A neutral ruthenium vacancy (next to 2 Ge, 2 Mo, 4 Ru and 6 Si) in Ru3Mo2Si3Ge2 in P2/m (supercell size: 30 atoms, reference: pure elements) was studied in r2SCAN+SOC (remark: doubtful: it includes the strain energy of another functional's geometry), where its defect formation enthalpy ΔHf equals 1.73 eV.
A neutral N interstitial in SrRh2Ga2 in I4/mmm (25-atom cell, from the pure elements) was studied in r2SCAN+SOC (remark: doubtful: it includes the strain energy of another functional's geometry), where its defect formation enthalpy ΔHf equals 0.46 eV.
Within DFT (LDA), a neutral gallium vacancy (site 2 of 4) in ordered Ga0.5Al0.5As0.25Sb0.75 in Pm (supercell size: 32 atoms, reference: pure elements) (remark: doubtful: it includes the strain energy of another functional's geometry) is found to have a defect formation enthalpy ΔHf of 2.29 eV.
Within DFT (r2SCAN), a neutral titanium-on-rhodium antisite in Rh3Ti4 in R-3 (supercell of 28 atoms, under rhodium-rich conditions) is found to have a defect formation enthalpy ΔHf of 2.54 eV.
A neutral indium-on-strontium antisite (12-fold site) in In3Sr9O2 in P-3m1 (supercell size: 28 atoms, reference: pure elements) was studied in PET-OMat-S (machine-learned potential), where its defect formation enthalpy ΔHf equals 0.66 eV.
Within DFT (r2SCAN), a neutral mercury vacancy (site 3 of 3) in ordered Hg0.375Zn0.625S in Pm (supercell size: 32 atoms, reference: pure elements) is found to have a defect formation enthalpy ΔHf of 2.69 eV.
A neutral selenium vacancy in HgAg2Se2 in C2/m (supercell size: 35 atoms, reference: pure elements) was studied in optPBE-vdW (remark: doubtful: it includes the strain energy of another functional's geometry), where its defect formation enthalpy ΔHf equals 1.15 eV.
A neutral phosphorus-on-indium antisite in ordered In0.2Al0.8P0.2As0.8 in Imm2 (supercell size: 50 atoms, reference: pure elements) was studied in DFT (r2SCAN), where its defect formation enthalpy ΔHf equals 2.52 eV.
A neutral rubidium-on-thallium antisite (site 1 of 2) in Tl2ScRbI6 in R3 (supercell size: 30 atoms, reference: pure elements) was studied in PET-OMat-S+D3(BJ) (machine-learned potential), where its defect formation enthalpy ΔHf equals -1.83 eV.
Neutral oxygen at an interstitial site in GaSc3 in Pm-3m (supercell of 32 atoms, under scandium-rich conditions) was studied in hybrid DFT (HSE06) (remark: doubtful: it includes the strain energy of another functional's geometry), where its defect formation enthalpy ΔHf equals -6.62 eV.
Within DFT (r2SCAN), a neutral Sn vacancy in CaCuSn in P31m (27-atom cell, from the pure elements) is found to have a defect formation enthalpy ΔHf of 1.79 eV.
Within r2SCAN+D3(BJ), a neutral V vacancy (15-fold site) in V5P3 in P63/mcm (32-atom cell, P-rich) is found to have a defect formation enthalpy ΔHf of 0.57 eV.
A neutral titanium vacancy (site 1 of 2) in Pt12MnTi3 in P4/mmm (supercell size: 32 atoms, reference: pure elements) was studied in DFT-PBEsol, where its defect formation enthalpy ΔHf equals 3.92 eV.
Within DFT (r2SCAN), a neutral calcium vacancy in Al4Ga3MgCa2 in P-4m2 (supercell size: 30 atoms, reference: pure elements) is found to have a defect formation enthalpy ΔHf of 2.51 eV.
Within r2SCAN+rVV10, the neutral oxygen self-interstitial in SnB2TiO6 in R-3 (supercell size: 40 atoms, reference: pure elements) (remark: doubtful: it includes the strain energy of another functional's geometry) is found to have a defect formation enthalpy ΔHf of -1.01 eV.
Within r2SCAN+SOC, a neutral nitrogen vacancy (5-fold site) in Zr5N5O2 in C2/m (supercell size: 36 atoms, reference: pure elements) is found to have a defect formation enthalpy ΔHf of 3.65 eV.